First-principles data

## AgSb2Se3Cl [C2/m]
r²SCAN+rVV10 results
D_calc: 5.57 g/cm3
E_compound − E_competing phases: 36 meV atom⁻¹
energy of cohesion: 2.97 eV per atom

## SnInLi2 [P4/mmm, No. 123]
r²SCAN+rVV10 results
E_f: -0.33 eV per atom